{"compound": "GeSiO4", "space_group": "I4_1md", "system": "-3% (001) biaxial strain", "method": "HSE06", "computed smallest direct gap [eV]": 5.742}
{"compound": "thiourea (CH4N2S) phase VI", "system": "at 6 GPa", "method": "r²SCAN+D3(BJ)", "mean electron mass [electron masses]": 1.61}
{"compound": "Y4P3Bi", "space_group": "Pm-3m", "system": "at 2 GPa", "method": "MS2", "reflectance at 589 nm [%]": 36.46, "refractive index at 589 nm": 3.126, "extinction coefficient at 589 nm": 1.630, "refractive index at 193 nm": 1.690, "extinction coefficient at 193 nm": 2.034}
{"compound": "Ti4K2O9", "space_group": "C2/m", "system": "at 4 GPa", "method": "HSE06", "volume [Å³ per atom]": 12.7}